Computed values

* Fe2Ba3Ge4O14 (C2): r2SCAN+U ρ 5.17 g/cm^3, energy above the lowest-energy combination of other phases 4 meV atom⁻¹